Formula  Symmetry  Functional  Result
cesium ruthenium bromide Cs3RuBr7  P4/mbm, No. 127  r2SCAN+rVV10  net magnetic moment 0.00 μB per atom
rubidium sodium europium chloride Rb2NaEuCl6  Fm-3m, No. 225  r2SCAN+rVV10  distance to the next valence band of its spin 0.00 eV; distance to the valence top of the other spin 0.22 eV
C28H40B2N8Ni  P-1, No. 2  r2SCAN+rVV10  energy above hull 179 meV/atom; cohesive energy 4.71 eV/atom; density 1.46 g/cm³
La-Ag-Zn compound La3AgZn8  R3m, No. 160  DFT (r2SCAN)  unscreened plasma energy of free electrons 3.13 eV; least unscreened plasma energy over polarisations 2.89 eV; lowest plasmon 11.73 eV; plasmonic quality −ε1/ε2 at 633 nm 0.50; sunlight absorbed by an opaque piece 31 %; daylight through a 10 nm film 20 %
barium tungsten fluoride BaWF6  C2/m, No. 12  r2SCAN+U  mean Bader charge (Ba) 1.79 e; mean Bader charge (W) 2.72 e; mean Bader charge (F) -0.75 e
Nb-Mn-Pd compound NbMn3Pd12  P4/mmm, No. 123  DFT (r2SCAN)  nearest neighbours (Mn–Pd) 2.73 Å; nearest neighbours (Nb–Pd) 2.75 Å; nearest neighbours (Pd–Pd) 2.75 Å
Cu-Au-In compound CuAu8In2  C2/m, No. 12  DFT (r2SCAN)  formation energy -0.10 eV per atom
P4O6S4  I-4c2  r2SCAN+rVV10  calculated least direct gap 4.40 eV
lutetium platinum boride LuPt2B  P6222, No. 180  DFT (r2SCAN)  interband ε2 (3 eV) 13; interband ε2 (5 eV) 10
PaPuN2Se  I4mm  r2SCAN shifted to the HSE06 gap  refractive index at long wavelengths 3.12; electronic permittivity 9.71; refractive index at 589 nm 3.83; birefringence at long wavelengths 0.169; birefringence at 589 nm 0.358; onset of direct absorption at 1 per μm 1.73 eV
sodium indium sulfide Na2In2S3  C2/m, No. 12  r2SCAN + spin-orbit coupling  valence spin splitting 0.00 meV; valence spin splitting coefficient α 0.00 eV Å; conduction spin splitting 0.00 meV; conduction spin splitting coefficient α 0.00 eV Å
actinium aluminum vanadium oxide Ac4Al3VO12  Im-3m, No. 229  r2SCAN+U  net magnetic moment 0.10 μB per atom